DFT results

free-standing monolayer 2H-MoSe₂ with V replacing Mo beside a missing Se atom by r2SCAN+rVV10 (remark: a lower bound, as the guest's own compounds aren't counted; not checked against measurements) → defect formation energy in the neutral charge state, Mo-rich limit, bulk bcc V as the V reservoir 1.76 eV, defect formation energy in the neutral charge state, Se-rich limit, bulk bcc V as the V reservoir 0.74 eV
Re on W's site beside an adatom of H in free-standing monolayer 2H-WSe2 by rev-vdW-DF2 (remark: the same atoms are lower as another defect; a lower bound, as the guest's own compounds aren't counted; not checked against measurements) → formation energy of the uncharged defect under tungsten-rich conditions, with rhenium from hexagonal close-packed rhenium and hydrogen from H₂ gas 2.48 eV, formation energy of the uncharged defect under selenium-rich conditions, with rhenium from hexagonal close-packed rhenium and hydrogen from H₂ gas 1.00 eV
substitutional S on the Se site in freestanding 1T-ZrSe₂ monolayer by HSE06 hybrid DFT (remark: not checked against measurements) → formation energy when neutral (from α-S and solid Se) -0.30 eV
substitutional Nb on the Mo site in freestanding 2H-MoTe₂ monolayer by HSE06 hybrid DFT (remark: a lower bound, as the guest's own compounds aren't counted; not checked against measurements) → defect formation energy in the neutral charge state, Mo-rich limit, bulk bcc Nb as the Nb reservoir -0.57 eV, defect formation energy in the neutral charge state, Te-rich limit, bulk bcc Nb as the Nb reservoir -1.57 eV
Mo adatom on freestanding monolayer 2H-MoS₂ under 2% biaxial tensile strain by r2SCAN+rVV10 (remark: the same atoms are lower as another defect; not checked against measurements) → defect formation energy in the neutral charge state, with the Mo chemical potential set by bcc Mo 4.55 eV, neutral-state formation energy at the Mo-rich chemical potential limit 4.55 eV, neutral-state formation energy at the S-rich chemical potential limit 7.29 eV
substitutional O₂ at the S site in a freestanding GaS monolayer by r2SCAN+rVV10 (remark: a lower bound, as the guest's own compounds aren't counted; not checked against measurements) → neutral dopant formation energy in Ga-rich conditions with O₂(g) as the O reference -5.51 eV, neutral dopant formation energy in S-rich conditions with O₂(g) as the O reference -4.05 eV
C on B's site beside C on N's site in free-standing monolayer h-BN by r2SCAN+rVV10 (remark: a lower bound, as the guest's own compounds aren't counted; not checked against measurements) → E_f(q=0) under B-rich conditions with graphite as the C reference 2.26 eV, E_f(q=0) under N-rich conditions with graphite as the C reference 2.26 eV
C_int inside the layer in free-standing InSe monolayer by HSE06 hybrid DFT (remark: the same atoms are lower as another defect; not checked against measurements) → formation energy when neutral (from graphite) 4.78 eV